Calculations on CuPt-ordered In2AsP [R3m] with HSE06 hybrid DFT yield a volume of 27 Å³/atom.

With r2SCAN meta-GGA, we obtain for hexagonal MoU₂ [P6/mmm, No. 191] a phonon-limited resistivity at 300 K along the best direction in r2SCAN of 43.81 μΩ cm, a ratio of the highest to the lowest resistivity by direction in r2SCAN of 1.36, a phonon-limited resistivity at 77 K by Ziman's formula in r2SCAN of 10.58 μΩ cm, a rise of the phonon-limited resistivity with temperature at 300 K in r2SCAN of 0.347 % per K, a Drude lifetime of the electrons at 300 K in r2SCAN of 6.8 fs and a plasma energy in r2SCAN of 3.67 eV.

Calculations on cubic Co₄Sc₃Ti [Im3̄m, No. 229] with PBEsol, quasi-harmonic to first order yield a mean linear thermal expansion at 300 K by PBEsol of 8.8 10⁻⁶/K, a mean linear thermal expansion from 300 to 1000 K by PBEsol of 8.8 10⁻⁶/K, a mean Grüneisen parameter at 300 K by PBEsol of 1.28 and a thermal pressure coefficient at 300 K by PBEsol of 3.57 MPa/K.

Calculations on tetragonal MnPd₂Sb₂Sc [P4̄m2, No. 115] (u: 9.0, double counting: fixed, bands: r2scan, kelvin: 600) with r²SCAN+DMFT at 600 K with U = 9 eV and a fixed double counting, paramagnetic, with an assumed rate for phonons yield a paramagnet's resistivity at 600 K by DMFT of 165 μΩ cm and a paramagnet's Seebeck coefficient at 600 K by DMFT of 17 μV/K.

With r2SCAN meta-GGA, we obtain for Ni2O(SO4) [C2/m] a largest atomic moment of 1.64 μB, a magnetisation of 0.00 T and a lead of parallel spins over the best other order of -1.7 meV per magnetic atom.

With r2SCAN meta-GGA, we obtain for the (221) surface plane of cubic Al₂HfSc₃Tc₂ [Pn3̄m, No. 224] a surface energy of 2.0 J/m2.

With DFT (PBEsol), we obtain for tetragonal Fe₂H₁₂Li₂LuY [I4̄2d, No. 122] a volume of 8 Å³/atom.

Calculations on rhombohedral B₂C₂Mg₃O₁₂Si [R3̄, No. 148] with r2SCAN meta-GGA yield a volume of 9 Å³/atom.

Calculations on orthorhombic lanthanum titanium trioxide with r²SCAN+U yield a bulk modulus of 168 GPa.

With r²SCAN+D4, we obtain for trigonal molybdenum sulfoselenide [P3̄m1, No. 164] a density of 5.89 g/cm³ and an energy above competing phases of 11 meV/atom.

With r2SCAN meta-GGA, we obtain for trigonal HfMg₂N₆Zr₃ [P3m1, No. 156] a width of the hyperbolic range of photon energy of 0.17 eV, a chroma C* of 15, a lightness L* of 48, a redness a* of -2, a yellowness b* of -15 and a least plasma energy over polarisations of 2.20 eV.

With r²SCANh, we obtain for PbVO3 [P4mm] a calculated least direct gap of 2.67 eV, a density of 7.47 g/cm³ and an energy above competing phases of 3 meV/atom.

Calculations on the (0001) surface of Zr2CBr2 [P-3m1] with r²SCAN+D4 yield a work function of 4.0 eV.

With Boltzmann equation in PET-MAD, on a structure that the potential relaxed and DFT didn't, we obtain for cubic O₇Pt₂Y₂ [Fd3̄m, No. 227] (temperature: 300) a mean lattice thermal conductivity at 300 K by the Boltzmann equation in a learned potential of 21.22 W/(m K), a lattice thermal conductivity in its best direction at 300 K by the Boltzmann equation in a learned potential of 21.22 W/(m K), a lattice thermal conductivity in its worst direction at 300 K by the Boltzmann equation in a learned potential of 21.22 W/(m K), a ratio of the best direction's lattice thermal conductivity to the worst's at 300 K by the Boltzmann equation in a learned potential of 1.00, a mean lattice thermal conductivity with one isotope of each element at 300 K by the Boltzmann equation in a learned potential of 21.26 W/(m K) and a mean width of the phonons, as a share of their frequency, at 300 K by the Boltzmann equation in a learned potential of 1.14 %.

With r²SCAN+U, we obtain for K2NiF5 [P4/mmm] a volume of 16 Å³/atom.

With r²SCAN+rVV10, we obtain for tetragonal Bi₂O₇Sm₆ [P4̄m2, No. 115] a volume of 20 Å³/atom.

Calculations on CoF2 [Pa-3] (temperature: 300) with Boltzmann equation in r²SCAN yield a mean width of the phonons, as a share of their frequency, in r2SCAN at 300 K of 3.2 % and a share of the lattice thermal conductivity that is tunnelling between modes at 300 K by the Boltzmann equation in r2SCAN of 9.75 %.

Calculations on rhombohedral Au₃HPd [R3̄m, No. 166] with r2SCAN meta-GGA yield a volume of 14 Å³/atom.

Calculations on trigonal diantimony tritelluride [P3̄m1, No. 164] (temperature: 600, bands: hse06, carriers: holes, doping: 19) with r²SCAN's bands fitted to HSE06's (with spin-orbit coupling) yield a band gap of the bands used, in HSE06 with spin-orbit coupling of 0.16 eV.

With r²SCAN with the gap of HSE06, with independent particles, we obtain for In6WO12 [R-3] a film's extinction coefficient k at 633 nm of 0.00 and a film's refractive index n at 633 nm of 2.17.

With DD-r²SCANH with spin-orbit coupling, we obtain for uzonite (tetraarsenic pentasulfide) a calculated band gap of 2.9 eV.

Calculations on the (001) surface plane of tetragonal BaLa₂O₄Sr [P4/mmm, No. 123] with r2SCAN meta-GGA yield a surface energy of 0.4 J/m2.

Calculations on the (001) surface plane of orthorhombic O₂₆SbTa₃Zr₈ [Pnc2, No. 30] with DFT (PBEsol) (remark: may be polar) yield a surface energy of 1.7 J/m2.

With r²SCAN+rVV10, we obtain for monoclinic InSbSe [P2/m, No. 10] a density of 5.93 g/cm³, an energy above competing phases of 31 meV/atom and a cohesive energy of 3.14 eV/atom.